Formula  Symmetry  Case  Theory  Remark  Result
trigonal HgSeSn  P3m1, no. 156  antimony-for-tin substitution, 1 out of 9  HSE06  -  calculated gap between filled and empty levels 0.000 eV
orthorhombic BaP2SrZn  Cmc21, no. 36  -  PET-MAD-S 1.6 (machine-learned potential)  -  shear modulus (Hill average) 28.74 GPa; Young's modulus (Hill average) 71.71 GPa; Poisson's ratio (Hill average) 0.247; longitudinal speed of sound in a polycrystal 4.424 km/s; transverse speed of sound in a polycrystal 2.563 km/s; elastic Debye temperature 283.2 K
Mo3Se3I  R-3  -  PBEsol  -  density of states within about 0.4 eV of the Fermi level 0.589 states/eV per atom
monoclinic BaGaO5Ta(110) surface  C2/c, no. 15  10.7 Å thick film  HSE06  -  electron affinity 1.08 eV
Ge2Si3C3  Pm  Al substituting for C (site 1 of 3), 1 in 12  PBEsol  -  density of states within about 0.4 eV of the Fermi level 0.143 states/eV per atom
rhombohedral AlCu7(11-20) surface  R-3m, no. 166  6.4 Å thick film  HSE06  -  work function 4.25 eV
rhombohedral CoGe8Ir7  R3, no. 146  -  HSE06  doubtful: it includes the strain energy of another functional's geometry  formation energy -0.25 eV per atom
hexagonal Ru3Ta  P63/mmc, no. 194  neutral missing tantalum atom, 24-atom simulation cell, Ru-rich chemical potentials  r²SCAN  -  formation energy 3.02 eV
trigonal AgAu  P-3m1, no. 164  neutral missing gold atom, 36-atom simulation cell, Au-rich chemical potentials  PBEsol  -  formation energy 0.68 eV
YGaSe2  R-3m  (11-20) surface, 10.1 Å film  HSE06  -  electron affinity 3.12 eV
BeCd3S4  I-42m  Br substituting for S, 12.5% Br  HSE06  -  calculated widest gap near the Fermi level 2.384 eV; calculated gap between filled and empty levels 0.000 eV
orthorhombic AlMg5Pt6  Immm, no. 71  iron-for-platinum substitution (13-fold site), 1 out of 12  r²SCAN  -  lattice constant a 4.158 Å; lattice constant b 7.061 Å; lattice constant c 12.46 Å; mean distance from the doped site to its 13 nearest neighbours 2.830 Å; change in volume per atom 0.213 %
triclinic N6Nb2TiV3  P1, no. 1  neutral vanadium antisite on the niobium site (site 1 of 2), 36-site supercell  HSE06  -  density of states within about 0.4 eV of the Fermi level 0.365 states/eV per atom
orthorhombic CuFePt(100) surface  Imm2, no. 44  5.4 Å thick film  AM05  -  work function 4.39 eV
Ti2RuAl3  P63/mmc  -  PBEsol  -  density of states within about 0.4 eV of the Fermi level 0.943 states/eV per atom
monoclinic As6GaIn7Sb2  Pm, no. 6  mercury-for-indium substitution (site 4 of 7), x_Hg = 14.3%  r²SCAN  -  calculated gap between filled and empty levels 0.000 eV
tetragonal LaP2Ru2(101) surface  I4/mmm, no. 139  3.8 Å thick film  r²SCAN  doubtful: it includes the strain energy of another functional's geometry  surface energy 1.65 J/m²
trigonal Al3Cu2  P-3m1, no. 164  magnesium-for-aluminum substitution (11-fold site), 1 out of 18  r2SCAN+SOC  -  density of states within about 0.4 eV of the Fermi level 0.238 states/eV per atom
monoclinic Bi2Li4Sr  C2/m, no. 12  -  r²SCAN  -  onset of strong absorption (10 per μm) 2.120 eV; reflectance at 589 nm 38.09 %; refractive index at 589 nm 4.176; extinction coefficient at 589 nm 0.438; refractive index at 193 nm 0.881; extinction coefficient at 193 nm 1.852
tetragonal FePdPtV(100) surface  I-4m2, no. 119  3.8 Å thick film  PBEsol  doubtful  surface energy 2.47 J/m²
Ba3MgO  Pm-3m  Sn substituting for Mg, 1 in 8  r2SCAN+rVV10  -  density of states within about 0.4 eV of the Fermi level 0.814 states/eV per atom
K2Po  Fm-3m  (111) surface, 9.6 Å film  r2SCAN+D4  -  electron affinity 1.50 eV
SnWS3Se  C2/m  -  rev-vdW-DF2  -  density of states within about 0.4 eV of the Fermi level 0.435 states/eV per atom
tetragonal disilicon carbide (Si2C)  I41/amd, no. 141  nitrogen-for-carbon substitution, 1 out of 10  r²SCAN  -  substitution energy 0.34 eV
monoclinic Cu2IrO5  C2/c, no. 15  -  r²SCAN  -  density of states within about 0.4 eV of the Fermi level 0.628 states/eV per atom
triclinic Cu4Hg2ISn2Te7  P1, no. 1  middle dopant pair  r²SCAN  -  interaction energy of the pair (negative for attraction) -0.166 eV
orthorhombic AgRu5Y6(001) surface  Immm, no. 71  7.2 Å thick film  r2SCAN+D3(BJ)+SOC  -  density of states within about 0.2 eV of the Fermi level 1.097 states/eV per atom
orthorhombic LaPt  Cmcm, no. 63  neutral missing lanthanum atom, 24-atom simulation cell, La-rich chemical potentials  PBEsol  -  formation energy 3.50 eV
orthorhombic As3BiPd4(010) surface  Imm2, no. 44  18.0 Å thick film  r²SCAN  -  mean distance to the nearest neighbour 2.545 Å; distance between the film's outermost nuclei 17.02 Å; shortest distance between two atoms 2.448 Å
KLuO2  P63/mmc  -  PBEsol  -  lattice constant a 3.354 Å; lattice constant c 12.29 Å
orthorhombic CuPd5Sn2  Pbam, no. 55  neutral missing copper atom, 32-atom host supercell, chemical potentials taken from the elemental phases  r2SCAN+SOC  doubtful: it includes the strain energy of another functional's geometry  formation energy 0.58 eV
trigonal MgN2Zn2(10-11) surface  P-3m1, no. 164  10.2 Å thick film  r2SCAN+D3(BJ)  -  surface energy 1.39 J/m²